missing O atom near the interface of amorphous La₂O₃ with amorphous SiO₂, 0.3 Å from interface 1 on the amorphous SiO₂ side
functional: HISS
remark: one site in one model; shallow levels aren't counted
equilibrium trap charge state with E_F at E_v of a-La₂O₃: 2 e
stable charge state at the CBM of amorphous La₂O₃: 0.00 e